First-principles data

gas-phase reaction SiF3N(CH3)2 → SiF3NCH3 + CH3
functional: a collision-limit estimate on CCSD(T)//PBE0-D3(BJ) with Lindemann falloff
remark: not checked against measurements
log10(k_max / s⁻¹) at 300 °C in 100 Pa N2, with k_max an upper bound on the rate constant: -14.4

amorphous InGaZnO_x (In/Ga/Zn molar ratio 1/4/1), Ga atom (bonded to 4 O; 3.65 Å from the defect) at an O vacancy holding one H (charge -1; as H on metal; the missing O was bonded to 1 In and 2 Ga; nearest metals Ga at 1.7 Å, In at 1.8 Å, Ga at 2.3 Å, Ga at 3.2 Å and Ga at 3.3 Å)
functional: LAK on r²SCAN geometries
remark: such values missed their lab check; a learned potential made the glass; metals trap two of the electrons, and in HSE06 such forms are almost never as stable as charge +1
⁷¹Ga quadrupole coupling constant (C_Q): 21.5 MHz

the aqueous conversion of [MoCl2(OH)4]²⁻ (octahedral, triplet) to [MoOCl2(OH)2]²⁻ (trigonal bipyramidal, singlet), balanced by liquid water
functional: PBE0-D3(BJ)/SMD//B3LYP-D4 with no outer waters
remark: not checked against measurements
ΔG°(25 °C): 18.6 kJ mol⁻¹

a single Co adatom on Mo(110) with Al in a quarter of its top layer
functional: transition-state theory on RPBE with r²SCAN+rVV10's prefactor
remark: not checked against measurements; functionals disagree on its spin; the added element's arrangement is assumed
k_hop per path along the easiest direction (T = 25 °C): 13 s⁻¹
k_hop per path along the easiest direction (T = 100 °C): 2300 s⁻¹
k_hop per path along the easiest direction (T = 250 °C): 820000 s⁻¹
k_hop per path along the easiest direction (T = 400 °C): 2.1e+07 s⁻¹

electron-impact cracking of COBr2 gas to COBr⁺ + Br + 2e⁻
functional: CCSD(T)//ωB97X-D3(BJ)
remark: not checked against measurements
0 K thermochemical limit for the reaction: 10.62 eV

amorphous InGaZnO_x (In/Ga/Zn molar ratio 4/2/3), H atom (neighbours In at 1.77 Å (which has 4 O), In at 1.86 Å (4 O); nearest O at 2.50 and 2.83 Å; H at 2.21 Å) at an O vacancy holding two H (charge 0; as two H on metals; the missing O was bonded to 3 In; nearest metals In at 2.0 Å, In at 2.2 Å, In at 2.3 Å, Ga at 3.0 Å and Zn at 3.1 Å)
functional: LAK on r²SCAN geometries
remark: such values missed their lab check, which had only other elements; a learned potential made the glass
²H quadrupole coupling constant C_Q: 0.097 MHz
EFG asymmetry parameter η: 0.07

hydroxylated (001) face of monoclinic-phase HfO2 with bridge-bonded OH at an areal density of 7.6 nm⁻², band of the antisymmetric Hf-O stretch of O bonded to three Hf (mixed with the bend of OH bonded to three Hf; skeletal bend at Hf bonded to six O; the highest in wavenumber of 3 such; one mode per cell) at the reacting site after the step O-H* + HfCl4 → O-HfCl3* + HCl, cell area 1.1 nm²
functional: rev-vdW-DF2
remark: such values missed their lab check in r2SCAN+rVV10; the product may have lower forms
harmonic frequency ω: 615 cm⁻¹

gaseous MgEt(OH), name: ethyl(hydroxo)magnesium
functional: ωB97M-V//ωB97X-D3(BJ)
Mg 3s character of the excess-electron orbital in the relaxed anion: 44 %
C 2p character of the excess-electron orbital in the relaxed anion: 7 %
contribution from outside the free atoms' occupied shells to the extra electron's orbital in the optimised anion: 40 %
excess-electron orbital RMS radius (optimised anion): 3.1 angstrom

amorphous InGaZnO4 with a surface OH density of 6.9 nm⁻², surface Zn atom (bonded to 4 O; 2.6 Å below the adsorbate-free surface's top heavy atom) beside the adsorbed product of the step O-ZrCl3* + H2O → O-ZrCl2(OH)* + HCl (earlier: ZrCl4 binds at O-H and loses Cl as HCl), coverage 0.86 × 10¹⁴ cm⁻²
functional: r²SCAN ΔSCF on r²SCAN+rVV10 geometries
remark: its lab check passed, but had no case like this; one small patch, and a learned potential made the glass; the surface is metastable, as it has a lower form; the product may have lower forms
Zn 2p3/2 BE shift from the substrate signal: 0.02 eV
initial-state component of the Zn 2p3/2 binding energy shift with respect to the substrate line: -0.05 eV
final-state contribution to the Zn 2p3/2 core-level shift relative to the substrate peak: 0.07 eV

H-transfer step from adsorbed BHCl2 to the Ru(0001) surface, BHCl2* → BCl2* + H*
functional: harmonic transition-state theory on r²SCAN+rVV10//rev-vdW-DF2
remark: the same calculation in rev-vdW-DF2 missed its lab check on barriers
log₁₀ of the forward rate constant kf (s⁻¹) at 200 °C: 12.4
log₁₀ of the forward rate constant kf (s⁻¹) at 300 °C: 12.6
log₁₀ of the forward rate constant kf (s⁻¹) at 400 °C: 12.8
log10 of the site-normalized backward rate constant in s⁻¹ at unit coverages, 300 °C: 12.2
log10 of the reaction probability per gas-surface collision at 300 °C: 0.0

wurtzite BeO in P63mc, B on Be's site, in its lowest form at each charge
functional: r2SCAN
remark: not checked against measurements
relaxation volume in charge state -1 with the Fermi level at the valence band maximum: 5.4 Å^3
relaxation volume at charge -1, Fermi level at the bottom of the conduction band: -2.5 Å^3
dE_f/dε_∥ ((001) biaxial strain, tension positive, charge state -1, EF = E_VBM): -194 meV/%
lowest slope of formation energy vs. tensile strain among defect orientations, uniaxial stress along [100], charge -1, Fermi level at the valence band maximum: -108 meV/%
maximum strain derivative of the defect formation energy over orientations, uniaxial tension along [100], charge state -1, Fermi level at the VBM: -4 meV/%

AbA BaB-stacked van der Waals heterostructure of monolayer WSSe (S-W-Se, S side down) on monolayer MoSe2, sites labeled bottom to top, uppercase for anions and lowercase for cations, strained to the same lattice parameter
functional: rev-vdW-DF2
remark: not checked against measurements; sensitive to the choice of valence shells
interlayer gap Δz between the interfacial atomic planes: 3.109 angstrom

adsorbate-free Ge-terminated Si(001) surface with 2×1 periodicity, reaction Ga (adatom) + Ge (top layer) → Ga (top layer) + Ge (adatom) (an adatom's exchange into the top layer), 2.36 nm² surface cell
functional: r²SCAN+rVV10
remark: not checked against measurements
energy of reaction: 0.27 eV

amorphous ternary oxide containing indium and zinc in a mole ratio of 1 to 3, O atom (bonded to 2 In and 2 Zn at 1.97 to 2.18 Å) (the lower in coupling of 2 such), quenched sample no. 3, free of defects
functional: r²SCAN with semicore states
remark: such values missed their lab check; a learned potential made the glass
electric quadrupole coupling constant C_Q of the O-17 nucleus: -1.59 MHz

scandium-doped wurtzite GaN (25% of cation sites), (0001) growth plane, +3% biaxial strain, one quasi-random Ga36Sc12N48 simulation cell, free of domain walls
functional: r2SCAN
remark: the same calculation in r2SCAN+rVV10 missed its lab check
effective thin-film piezoelectric coefficient d33,f (substrate-clamped, along the surface normal): 10.70 pm/V

amorphous InGaZnO_x (In/Ga/Zn molar ratio 4/1/1), O atom (bonded to 1 In, 1 Ga and 2 Zn at 1.92 to 2.18 Å), quenched sample no. 3, free of defects
functional: r²SCAN with semicore states
remark: such values missed their lab check; a learned potential made the glass
electric quadrupole coupling constant C_Q of the O-17 nucleus: -1.85 MHz

an adatom of In on free-standing monolayer 2H-MoS2
functional: r²SCAN+rVV10
remark: depends on the cell's size; a carrier spreads over the cell; such values missed their lab check
(1+/0) charge transition level above the VBM: 1.35 eV
(1+/0) charge transition level below the CBM: 0.42 eV
(+1/0) transition level referenced to vacuum: -4.81 eV

wz-AlN:Zn,V with 8.33% Zn and 4.17% V as percentages of all cation sites, fully relaxed, single Al42Zn4V2N48 SQS, single domain
functional: PBEsol
remark: not checked against measurements
piezoelectric stress coefficient e33: 1.50 C/m2
piezoelectric stress coefficient e31: -0.59 C/m2
piezoelectric stress coefficient e15: -0.31 C/m2
effective piezoelectric stress coefficient e31,f of a clamped film: -1.08 C/m2

intermetallic NiAl in Pm-3m, (310) surface plane, 15.4 Å slab model cleaved across an interlayer gap of 0.90 Å, relaxed with (1×1) periodicity, each face ending in Ni and Al, Al atom 0.73 Å deeper than the atom nearest the vacuum
functional: r2SCAN
remark: r2SCAN probably overstates the clean faces' magnetism
atomic displacement along the outward surface normal from the bulk-truncated position: 0.11 angstrom
lateral displacement relative to the bulk-terminated position: 0.09 angstrom
Bader charge: 1.59 e
minimum Al-Ni distance: 2.412 angstrom

non-crystalline Al2O3 layer over a non-crystalline InGaZn4O7 underlayer, Al atom (bonded to 4 O at 1.81 to 2.05 Å and 1 N at 1.90 Å; bonded to the added N; 2.1 Å into the amorphous Al2O3 from the interface) at an O vacancy with added NH (charge 0; at the interface) in a stack
functional: HSE06 ΔSCF
remark: atoms' shifts narrowly missed their lab check; one small model of the interface; includes a wider rearrangement of the stack; atoms move off their sites; the frozen core made Al's shifts 12% off in test molecules
Al 2p binding energy shift relative to the average inside the defect-free amorphous Al2O3: -0.42 eV

SiOCH model surface of methylated a-SiO2 (2.8 Si-CH3/nm², 1.4 OH/nm²), reaction O-[C3H9Si]* + CoCp2 → O-Co(C5H5)* + [C3H9Si]C5H5 (CoCp2 = bis(cyclopentadienyl)cobalt) at a full inhibitor layer of (dimethylamino)trimethylsilane (bound by SiMe3(NMe2) + H* → SiC3H9* + C2H7N; 0.7 per nm²), A = 1.45 nm², P = 10 Pa
functional: transition-state theory on r²SCAN+rVV10
remark: not checked against measurements; a higher saddle may lie on the way; from a constrained structure, not a true saddle; its electronic state is in doubt; one patch of a glass that a learned potential made; the slab may have a lower form; with estimated vibrations
common logarithm of the net per-site reaction rate in s⁻¹ at 150 °C, competition from other reactions ignored: -28.0
common logarithm of the net per-site reaction rate in s⁻¹ at 250 °C, competition from other reactions ignored: -22.7
common logarithm of the net per-site reaction rate in s⁻¹ at 350 °C, competition from other reactions ignored: -19.1

hydrogenated amorphous silicon carbonitride (SiCN:H) with 39% H (modelled as Si36N22C28H54), reaction Si-H + HCl → Si-Cl + H2 of one molecule with one Si-H bond, at one 1.5 Å bond picked as typical, with the attacked Si bonded to 1 H, 1 N and 2 C, and the leaving H to 1 Si
functional: r²SCAN+rVV10
remark: this method missed its lab check on reaction energies; the glass is a bond-switching model
E(reacted glass) + E(gas-phase by-product) − E(pristine glass) − E(gas-phase reactant): -1.07 eV

AlCl* + H* → Al* + HCl* on the Rh(111) surface
functional: harmonic transition-state theory on RPBE//rev-vdW-DF2
log10 k_fwd (s⁻¹ per site, unit coverages) at 200 °C: -10.6
log10 k_fwd (s⁻¹ per site, unit coverages) at 300 °C: -6.1
log10 k_fwd (s⁻¹ per site, unit coverages) at 400 °C: -2.9
log10 of the site-normalized backward rate constant in s⁻¹ at unit coverages, 300 °C: 13.1

CH3CH(CH2)CH3 transfer from Al(CH3CH(CH2)CH3)3Cl* to the Al-terminated Al3Ta(110) surface to give Al(CH3CH(CH2)CH3)2Cl* and CH3CH(CH2)CH3*
functional: r²SCAN+rVV10//rev-vdW-DF2
remark: the same calculation in rev-vdW-DF2 missed its lab check; an earlier saddle may be higher; only an estimate, as no saddle converged; further bonds break past the saddle
activation energy (Ea) relative to the adsorbed reactant state: 0.54 eV